Calculated properties

According to DFT-r2SCAN, orthorhombic Ta-Nb compound TaNb5 (Cmmm) (in the TaMo5 lattice) has a density of states N(E) averaged over approximately E_F ± 0.2 eV of 1.242 states/eV per atom. According to DFT-PBEsol, tetragonal Hf-Zn-In compound Hf3Zn2In (P4/mmm) (ε = +1% along [001], all other strain components zero) has a density of states N(E) averaged over approximately E_F ± 0.2 eV of 0.735 states/eV per atom, an E_strain of 0.833 meV atom⁻¹ and a longitudinal stress in uniaxial tension (+) or compression (−) of 1.625 GPa. According to vdW-DF3-opt1, C49 hafnium disilicide (Cmcm) (at a pressure of 16 GPa) has a density of states N(E) averaged over approximately E_F ± 0.2 eV of 0.188 states/eV per atom. At the WC level, HfNb3P2 (I4mm) shows a density of states N(E) averaged over approximately E_F ± 0.2 eV of 0.595 states/eV per atom. At the optB86b-vdW+SOC level, HfMoPt4 (Pmmm) shows a density of states N(E) averaged over approximately E_F ± 0.2 eV of 0.577 states/eV per atom. At the WC level, rocksalt indium monotelluride (+1.2% isotropic strain within the (111) plane) shows a density of states N(E) averaged over approximately E_F ± 0.2 eV of 0.498 states/eV per atom and a mean carrier speed at the Fermi energy of 9.410 10⁵ m/s. According to r2SCAN+D3(BJ), orthorhombic copper monosulfide (Pmmn) has a density of states N(E) averaged over approximately E_F ± 0.2 eV of 0.895 states/eV per atom and a mean carrier speed at the Fermi energy of 3.526 10⁵ m/s. At the rMS-RPBEl level, orthorhombic Al4N3As (Pmm2) shows a density of states N(E) averaged over approximately E_F ± 0.2 eV of 0.096 states/eV per atom. At the DFT-r2SCAN level, monoclinic molybdenum diphosphide (C2/m) (+1.5% isotropic strain within the (001) plane) shows a density of states N(E) averaged over approximately E_F ± 0.2 eV of 0.263 states/eV per atom, an E_strain of 7.017 meV atom⁻¹ and an average of the two in-plane principal stresses (tension taken as positive) of 4.863 GPa. At the r2SCAN+SOC level, tetragonal Al2Cu2PtIrTa2 (P-4m2) shows a density of states N(E) averaged over approximately E_F ± 0.2 eV of 0.390 states/eV per atom. At the DFT-HSE06 level, cubic Pt-Pd-Au compound PtPd6Au (Fm-3m) shows a density of states N(E) averaged over approximately E_F ± 0.2 eV of 1.327 states/eV per atom. According to r2SCAN+rVV10+SOC, orthorhombic W2CSi (Imm2) has a density of states N(E) averaged over approximately E_F ± 0.2 eV of 0.224 states/eV per atom and a mean carrier speed at the Fermi energy of 4.671 10⁵ m/s. According to DFT (LDA), tetragonal W-Rh-Al compound WRh2Al3 (P4/mmm) has a density of states N(E) averaged over approximately E_F ± 0.2 eV of 0.641 states/eV per atom. At the DFT-HSE06 level, rhombohedral nickel indium selenide (Ni3In2Se2) (R-3m) (at a pressure of 16 GPa) shows a density of states N(E) averaged over approximately E_F ± 0.2 eV of 0.280 states/eV per atom. According to DFT-PBEsol, tetragonal Nb-Ni-Mg compound NbNi2Mg (P4/mmm) has a density of states N(E) averaged over approximately E_F ± 0.2 eV of 0.723 states/eV per atom, a mean carrier speed at the Fermi energy of 3.246 10⁵ m/s, a G_VRH of 46.34 GPa, a Young's modulus (Voigt–Reuss–Hill average) of 121.5 GPa, a C11 of 150.0 GPa and a C12 of 99.17 GPa. According to DFT-r2SCAN, hexagonal platinum (P6_3/mmc) has a density of states N(E) averaged over approximately E_F ± 0.2 eV of 1.663 states/eV per atom, a mean carrier speed at the Fermi energy of 3.555 10⁵ m/s and an E − E_fcc of 31.49 meV atom⁻¹. At the DFT-HSE06 level, hexagonal Cd-Ga compound CdGa (P-6m2) (in the MgGa lattice) shows a density of states N(E) averaged over approximately E_F ± 0.2 eV of 0.352 states/eV per atom. At the DFT-r2SCAN level, orthorhombic InBiSb2Te6 (Imm2) (remark: doubtful) shows a density of states N(E) averaged over approximately E_F ± 0.2 eV of 0.440 states/eV per atom. At the SCAN level, tetragonal Sc-Ru-Ag compound Sc3RuAg2 (P4/mmm) shows a density of states N(E) averaged over approximately E_F ± 0.2 eV of 0.589 states/eV per atom. At the rev-vdW-DF2 level, tetragonal Sc-Pt-Zn compound ScPtZn (I4mm) shows a density of states N(E) averaged over approximately E_F ± 0.2 eV of 0.377 states/eV per atom and a mean carrier speed at the Fermi energy of 4.734 10⁵ m/s. According to DFT-r2SCAN, Sn9Si (R3m) (+1% biaxial strain in the (0001) plane) has a density of states N(E) averaged over approximately E_F ± 0.2 eV of 0.045 states/eV per atom, an E_strain of 2.116 meV atom⁻¹ and an average of the two in-plane principal stresses (tension taken as positive) of 0.984 GPa. According to DFT-PBEsol, Ba3Cu2O5 (Immm) has a density of states N(E) averaged over approximately E_F ± 0.2 eV of 0.212 states/eV per atom, a G_VRH of 46.76 GPa, a Young's modulus (Voigt–Reuss–Hill average) of 121.3 GPa, a Poisson's ratio (Voigt–Reuss–Hill average) of 0.297, a longitudinal sound velocity v_l (polycrystalline) of 4.989 km/s and a polycrystalline transverse sound velocity of 2.681 km/s. At the DFT-r2SCAN level, rhombohedral platinum selenide (PtSe) (R3m) (remark: doubtful) shows a density of states N(E) averaged over approximately E_F ± 0.2 eV of 0.439 states/eV per atom. According to vdW-DF3-opt1, cubic Cu-Al compound Cu7Al (Fm-3m) has a density of states N(E) averaged over approximately E_F ± 0.2 eV of 0.262 states/eV per atom. According to DFT-r2SCAN, orthorhombic lanthanum ruthenium rhodium boride (LaRu2RhB2) (Cmmm) has a density of states N(E) averaged over approximately E_F ± 0.2 eV of 0.454 states/eV per atom, an orientationally averaged unscreened plasma frequency of 4.372 eV and a (ρλ)_avg over directions of 12.71 10⁻¹⁶ Ω m². At the DFT-HSE06 level, BaLa2Zn2 (Cmmm) shows a density of states N(E) averaged over approximately E_F ± 0.2 eV of 1.166 states/eV per atom, a G_VRH of 10.89 GPa, a Young's modulus (Voigt–Reuss–Hill average) of 27.09 GPa, a Poisson's ratio (Voigt–Reuss–Hill average) of 0.244, a longitudinal sound velocity v_l (polycrystalline) of 2.472 km/s and a polycrystalline transverse sound velocity of 1.439 km/s. At the HSEsol level, tetragonal Ti-Rh-Zn compound TiRh2Zn (P4/mmm) shows a density of states N(E) averaged over approximately E_F ± 0.2 eV of 0.158 states/eV per atom, a mean carrier speed at the Fermi energy of 4.018 10⁵ m/s, a G_VRH of 101.2 GPa, a Young's modulus (Voigt–Reuss–Hill average) of 263.5 GPa, a C11 of 353.3 GPa and a C12 of 183.3 GPa. At the DFT-HSE06 level, tetragonal Ti-Ir-Ru-Sn compound TiIrRuSn (I-4m2) shows a density of states N(E) averaged over approximately E_F ± 0.2 eV of 0.233 states/eV per atom and a mean carrier speed at the Fermi energy of 7.553 10⁵ m/s. At the LDA (VWN) level, cubic Ti-Ru-Rh compound Ti2RuRh (Fm-3m) shows a density of states N(E) averaged over approximately E_F ± 0.2 eV of 0.946 states/eV per atom and a mean carrier speed at the Fermi energy of 3.182 10⁵ m/s. According to rVV10, trigonal ZrHfSe2Te2 (P-3m1) (-0.5% isotropic strain within the (0001) plane) has a density of states N(E) averaged over approximately E_F ± 0.2 eV of 0.272 states/eV per atom, an E_strain of 0.512 meV atom⁻¹ and an average of the two in-plane principal stresses (tension taken as positive) of -0.502 GPa. At the WC level, cubic V-Al-Sn compound V6AlSn (Pm-3) shows a density of states N(E) averaged over approximately E_F ± 0.2 eV of 1.776 states/eV per atom. According to DFT-r2SCAN, orthorhombic Cr-Cu compound CrCu5 (Cmmm) (in the CrRh5 lattice) has a density of states N(E) averaged over approximately E_F ± 0.2 eV of 0.383 states/eV per atom, a spin polarization ratio near the Fermi energy of -7.95 % and a maximum site-projected spin moment of 3.756 μ_B.